First-principles data

Within r2SCAN+rVV10, H2 adsorbed on clean Cu(100) (1.01 nm² cell) is found to have a shift in the slab cell's dipole moment caused by adsorption (positive end towards vacuum counted as positive) of 0.12 e Å, a work function change ΔΦ on adsorption of -0.23 eV, an adsorption-energy ZPE correction of 0.08 eV and a harmonic-limit adsorption entropy at 250 °C, 1 bar of -96 J/(mol K). Within r2SCAN+rVV10, pentanenitrile adsorbed on methylated amorphous SiO2 (a model of SiOCH), with 2.8 Si-CH3 and 1.4 OH per nm² (1.45 nm² cell) (remark: one patch of a glass that a learned potential made; the slab may have a lower form) is found to have a shift in the slab cell's dipole moment caused by adsorption (positive end towards vacuum counted as positive) of -0.10 e Å, an adsorption-energy ZPE correction of 0.04 eV and a harmonic-limit adsorption entropy at 250 °C, 1 bar of -180 J/(mol K). Thiophene adsorbed on a-HfO2 (6.7 OH/nm²) (1.19 nm² cell) was studied in r2SCAN+rVV10 (remark: one patch of a glass that a learned potential made), where its shift in the slab cell's dipole moment caused by adsorption (positive end towards vacuum counted as positive) equals 0.01 e Å, its adsorption-energy ZPE correction equals 0.02 eV and its harmonic-limit adsorption entropy at 250 °C, 1 bar equals -148 J/(mol K). Within r2SCAN+rVV10, HfCl4 adsorbed on Ru(0001)-(1×1)-H with H in fcc sites (1.01 nm² cell) is found to have a shift in the slab cell's dipole moment caused by adsorption (positive end towards vacuum counted as positive) of 0.01 e Å, a work function change ΔΦ on adsorption of -0.01 eV, an adsorption-energy ZPE correction of 0.01 eV and a harmonic-limit adsorption entropy at 250 °C, 1 bar of -156 J/(mol K). Within r2SCAN+rVV10, (diethylamino)trimethylsilane adsorbed on bare (100) face of TiN (1.16 nm² cell) is found to have a shift in the slab cell's dipole moment caused by adsorption (positive end towards vacuum counted as positive) of 0.36 e Å, a work function change ΔΦ on adsorption of -0.57 eV, an adsorption-energy ZPE correction of 0.05 eV and a harmonic-limit adsorption entropy at 250 °C, 1 bar of -216 J/(mol K). MoOF4 adsorbed on a-Si3N4 slab terminated by NH2 (4.3 nm⁻²) and NH (4.3 nm⁻²) (1.16 nm² cell) was studied in r2SCAN+rVV10 (remark: an electron probably moves on adsorption; one patch of a glass that a learned potential made; the slab has a lower form), where its shift in the slab cell's dipole moment caused by adsorption (positive end towards vacuum counted as positive) equals -0.48 e Å, its adsorption-energy ZPE correction equals 0.06 eV and its harmonic-limit adsorption entropy at 250 °C, 1 bar equals -174 J/(mol K). Within r2SCAN+rVV10, TaCl5 adsorbed on clean W(110) (1.13 nm² cell) is found to have a shift in the slab cell's dipole moment caused by adsorption (positive end towards vacuum counted as positive) of -0.31 e Å, a work function change ΔΦ on adsorption of 0.49 eV, an adsorption-energy ZPE correction of 0.00 eV and a harmonic-limit adsorption entropy at 250 °C, 1 bar of -186 J/(mol K). Within r2SCAN+rVV10, H2O adsorbed on a full inhibitor layer of butylphosphonic acid (bound by BuPO3H2 + OH* → PC4H10O3* + H2O; 5.6 per nm²) on OH-covered Cu2O(100) (5.6 bridging OH per nm²), a model for native Cu oxide (1.43 nm² cell) is found to have a shift in the slab cell's dipole moment caused by adsorption (positive end towards vacuum counted as positive) of -0.03 e Å, an adsorption-energy ZPE correction of 0.04 eV and a harmonic-limit adsorption entropy at 250 °C, 1 bar of -95 J/(mol K). (dimethylamino)trimethylsilane adsorbed on amorphous Al2O3 with 7.2 × 10¹⁴ F atoms/cm² (1.11 nm² cell) was studied in r2SCAN+rVV10 (remark: one patch of a glass that a learned potential made; the slab has a lower form), where its shift in the slab cell's dipole moment caused by adsorption (positive end towards vacuum counted as positive) equals 0.86 e Å, its adsorption-energy ZPE correction equals 0.13 eV and its harmonic-limit adsorption entropy at 250 °C, 1 bar equals -223 J/(mol K).